Crystal & Symmetry & System & Functional & Remark & Bulk modulus B0 [GPa] \\
\hline
VCu3 & Pm-3m & - & DFT (PBEsol) & - & 155 \\
Pd6Au5In & P2/m & - & DFT (PBEsol) & - & 180 \\
TiMo & Fd-3m & - & rev-vdW-DF2 & - & 183 \\
ZnN & F-43m & - & vdW-DF3-opt2 & - & 143 \\
TiVCr & Imma & at the lattice parameters of TiTaCr & MACE-MPA-0 (machine-learned potential) & - & 78 \\
MoPt3 & P63/mmc & - & MACE-MPA-0 (machine-learned potential) & - & 269 \\
BaSrSc2F10 & C2 & - & PET-MAD-S 1.6 (machine-learned potential) & - & 56 \\
Y2CrAlO6 & P4/mmm & - & DFT (r2SCAN) & not the ground state & 217 \\
TiNi5 & Cmmm & - & PET-OMat-S (machine-learned potential) & - & 193 \\
ZrFe2Sn & Fm-3m & - & PET-OMat-S (machine-learned potential) & - & 150 \\
MgPt5Sn & P4/mmm & - & rVV10 & - & 155 \\
TaNbInC & P-3m1 & - & DFT (PBEsol) & - & 180 \\
La2Ni2SnSiN2 & P4mm & - & DFT (PBEsol) & - & 130 \\
TaPd3 & Pmmn & on the lattice of TaNi3 & DFT (r2SCAN) & - & 641 \\
CoPtZrSi2 & F222 & - & PET-OMat-S (machine-learned potential) & - & 175 \\
SnPtSSe3 & Pm & - & r2SCAN+D3(BJ) & - & 41 \\
Co2Pt5Ni3 & C2/m & - & PET-OMat-S (machine-learned potential) & - & 196 \\
Li2SnBr6 & P-31m & - & rev-vdW-DF2 & - & 15 \\
Ti5Ni6Cu & Immm & - & MACE-MPA-0 (machine-learned potential) & - & 140 \\
HfTiNbGa & P4mm & - & DFT (PBEsol) & - & 132 \\
InAlAsSb & Pmc21 & - & PET-OMAD-S (machine-learned potential) & - & 52 \\
BeCdSnO4 & I-4 & - & DFT (PBEsol) & - & 88 \\
La2ZnPtO6 & R-3 & - & DFT (PBEsol) & - & 170 \\
Y2ZnSi & P4/mmm & - & SevenNet-0 (machine-learned potential) & - & 69 \\